DFT results

The recoil ejection of SiH from the surface of H-terminated Si₀.₅Ge₀.₅(100)-(2×1) (one H per dimer atom) (kick 25° from the outward normal at a random open azimuth to the group SiH as a whole, which has 3 Si-Ge bonds to the surface and whose Si lies 1.47 Å below the highest atom, 1.22 nm² cell at 0 K, one trajectory after a recoil of 8.095 eV) was studied in r2SCAN molecular dynamics, where its potential energy gain after 138.88 fs equals 6.89 eV and its potential energy gain after 178.57 fs equals 6.54 eV.
The recoil ejection of NH2 from the surface of aminated monoclinic HfO2(001), with 3.8 bridging NH2 and 3.8 bridging OH per nm² (kick along the outward normal to the group NH2 as a whole, which has 2 N-Hf bonds to the surface and whose N lies 0.82 Å below the highest atom, 1.06 nm² cell at 0 K, one trajectory after a recoil of 5.858 eV) was studied in r2SCAN molecular dynamics, where its potential energy gain after 6.54 fs equals 1.04 eV, its potential energy gain after 13.57 fs equals 2.48 eV, its potential energy gain after 22.39 fs equals 3.60 eV, its potential energy gain after 34.17 fs equals 4.30 eV, its potential energy gain after 50.67 fs equals 4.67 eV and its potential energy gain after 70.17 fs equals 4.99 eV.
Within r2SCAN molecular dynamics, the recoil ejection of Si(OH)2 from the surface of α-quartz SiO2(0001) with 9.7 geminal silanols per nm² (single trajectory, recoil energy 17.04 eV, whole Si(OH)₂ group kicked along the outward surface normal, 2 Si–O bonds to the surface, group's Si atom 1.00 Å below the topmost atom, 1.44 nm² cell, 0 K) (remark: may be off, as the trajectory didn't conserve energy well) is found to have a potential energy gain after 183.05 fs of 11.43 eV, a potential energy gain after 254.7 fs of 12.50 eV and a potential energy gain after 310.47 fs of 11.25 eV.
One impact of a neutral 5 eV F atom on bare W(110) surface (θ_i = 0° from the normal, aim point 0.1 Å off the topmost W, impact parameter b = 0.10 Å (top W) and 1.48 Å (W, 2.1 Å deep), T_slab = 0 K, depth = 0 at the topmost host atom, positive downward) was studied in r2SCAN molecular dynamics (remark: the total energy wasn't well conserved; one trajectory, not a mean), where its potential energy gain after 41.4 fs equals -1.70 eV and its potential energy gain after 86.4 fs equals 1.08 eV.
The recoil ejection of H from the surface of Si(111), with one H on each top Si atom, then modified (added HF: 2.6 per nm²) (kick along the outward normal to the H atom, which has 1 H-Si bond to the surface and lies 1.44 Å below the highest atom, 1.15 nm² cell at 0 K, one trajectory after a recoil of 3.88 eV) was studied in r2SCAN molecular dynamics, where its potential energy gain after 2.07 fs equals 1.06 eV, its potential energy gain after 4.73 fs equals 2.46 eV, its potential energy gain after 8.63 fs equals 3.18 eV and its potential energy gain after 14.07 fs equals 3.47 eV.
Within r2SCAN molecular dynamics, one impact of a neutral 6.8 eV Xe atom on bare Pt(111) surface (θ_i = 45° from the normal, impact parameters b_1 = 1.40 Å and b_2 = 1.12 Å (both top-layer Pt), T_s = 0 K, depth = 0 at the topmost host atom, negative above) (remark: one trajectory, not a mean) is found to have a potential energy gain after 128.4 fs of 2.73 eV, a potential energy gain after 134.2 fs of 2.69 eV, a potential energy gain after 191.9 fs of 1.92 eV, a potential energy gain after 246.3 fs of 1.93 eV, a potential energy gain after 300.4 fs of 1.66 eV and a potential energy gain after 354.9 fs of 0.96 eV.
Within r2SCAN molecular dynamics, the recoil ejection of CuCl from the surface of initially clean Cu(111) with 4.6 Cl atoms added per nm² (kick along the outward normal to the group CuCl as a whole with ligands that it shared with its neighbours, which has 9 Cu-Cu and 2 Cl-Cu bonds to the surface and whose Cu lies 1.82 Å below the highest atom, 0.66 nm² cell at 0 K, one trajectory after a recoil of 5.135 eV) is found to have a potential energy gain after 182.85 fs of 4.23 eV.
The recoil ejection of NH from the surface of β-Si3N4(0001) with 6.0 F and 6.0 NH per nm² (kick 50° from the outward normal at a random open azimuth to the group NH as a whole, which has 2 N-Si bonds to the surface and whose N lies 1.32 Å below the highest atom, 1.50 nm² cell at 0 K, one trajectory after a recoil of 11.63 eV) was studied in r2SCAN molecular dynamics, where its potential energy gain after 7.16 fs equals 4.75 eV, its potential energy gain after 19.71 fs equals 8.39 eV, its potential energy gain after 43.71 fs equals 8.30 eV, its potential energy gain after 64.84 fs equals 8.48 eV, its potential energy gain after 80.56 fs equals 8.63 eV and its potential energy gain after 94.06 fs equals 8.39 eV.
The recoil ejection of O from the surface of bare α-Al2O3(1-102) (outermost surface O, 3-fold coordinated to Al, one run after a 11.69 eV kick straight out along the normal, lateral cell area 1.22 nm², 0 K) was studied in r2SCAN molecular dynamics, where its potential energy gain after 58.03 fs equals 10.11 eV and its potential energy gain after 73.91 fs equals 10.13 eV.